Calculated properties

vdW-DF predicts that Ag2HfI6 (R-3) has a calculated energy gap of 1.52 eV.
HISS predicts that V₂CuSi (P4/mmm) has a calculated energy gap of 0.00 eV.
GGA-PBEsol gives TaVMoP₃ (Cm) (remark: without LO-TO splitting) a maximum zone-center phonon frequency (no LO-TO splitting) of 432 cm^-1.
TASK predicts that CaAgP (F-43m) has a calculated direct gap Eg,dir of 1.394 eV.
AM05 gives Ti₃RuAg₄ (P4/mmm) (at the lattice parameters of Ti₃RuPd₄) an electronic density of states near the Fermi level (within about 0.2 eV) of 0.766 states/eV per atom, a spin polarization around the Fermi energy of -1.08 % and a largest single-site spin moment (m_max) of 0.380 μ_B.
GGA-PBEsol predicts that Be₂Cd₂STe₃ (P4̄m2) has a hole eff. mass (directional harmonic avg.) of 0.241 m_e, a Hill shear modulus of 20.99 GPa, a Hill-averaged Young's modulus of 55.83 GPa, a C11 of 86.46 GPa and a C12 of 29.82 GPa.
PET-MAD-S 1.6 (machine-learned potential) gives La2RhAuC (P4/mmm) a Hill shear modulus of 35.31 GPa, a Hill-averaged Young's modulus of 94.89 GPa, a C11 of 165.1 GPa, a C12 of 53.40 GPa, a C13 of 51.01 GPa and a C33 of 299.1 GPa.
WC gives Dy₂CuAu (Fm3̄m) (sheared by +4.5% between the [110] and [001] axes) a magnetic moment per atom of 2.37 μB per atom.
HSE gives KLi₂AsS₄ (I4̄2m) (remark: without LO-TO splitting) a maximum zone-center phonon frequency (no LO-TO splitting) of 425 cm^-1.
HSE predicts that CaPtN (P4₂/mmc) (under biaxial strain of +3% in the (110) plane) (remark: without LO-TO splitting) has a maximum zone-center phonon frequency (no LO-TO splitting) of 886 cm^-1.
GGA-PBEsol gives chalcopyrite AgAlS₂ (external pressure of 1.5 GPa) (remark: without LO-TO splitting) a maximum zone-center phonon frequency (no LO-TO splitting) of 447 cm^-1.
r²SCAN predicts that Sc3GaInN5 (Imm2) has a calculated energy gap of 1.41 eV.
PET-OMat-S (machine-learned potential) gives TiAuIn₂ (P4/mmm) a volume per atom of 19.7 Å^3/atom.
PET-OMat-S (machine-learned potential) predicts that In₂AlPSb₂ (Cm) (external pressure of 1 GPa) has a volume per atom of 30.0 Å^3/atom.
GGA-PBEsol predicts that ordered GaAs₀.₇₅Sb₀.₂₅ (Amm2) has a lowest optical phonon frequency at Γ (imaginary shown as negative) of 44.66 cm^-1, an average lattice thermal conductivity at 300 K of 20.51 W/mK and a lattice thermal conductivity (κxx + κyy + κzz)/3 at 300 K with one isotope per element of 20.85 W/mK.
r2SCAN+D4 predicts that pyrite-type ZnO₂ has a lowest optical phonon frequency at Γ (imaginary shown as negative) of 132.1 cm^-1, an ε∞ (isotropic average) of 3.791, a direction-averaged n(0) of 1.947 and an extraordinary minus ordinary refractive index of 0.000.
MACE-MPA-0 (machine-learned potential) predicts that Ag5Sn (R32) has a volume per atom of 19.0 Å^3/atom.
rev-vdW-DF2 predicts that ordered Mg₀.₅Zn₁.₅Ag (P6/mmm) has a volume per atom of 17.3 Å^3/atom.
MS2 predicts that LuRu₂Ga₂B (P4/mmm) has an electronic density of states near the Fermi level (within about 0.2 eV) of 0.297 states/eV per atom.
r2SCAN+D4 gives MgZn5SSe5 (Pm) a calculated energy gap of 2.08 eV.
MACE-MPA-0+D3(BJ) (machine-learned potential) predicts that BaSrCaS₃ (C2/m) has an E_f of -2.24 eV per atom.
GGA-PBEsol gives BeZn3Se2Te2 (Pmm2) a volume per atom of 23.6 Å^3/atom.
AK13 predicts that Cs₂KRbCa₄Sb₄ (I4mm) (uniaxial strain ∥ [100]: -1.5%) has a calculated energy gap of 2.86 eV.
PBEsol+DMFT gives SrPdO3 (P6322) a largest long-lived d-shell local moment in the paramagnetic state of 0.038 μ_B and a largest equal-time local magnetic moment of any d shell of 1.110 μ_B.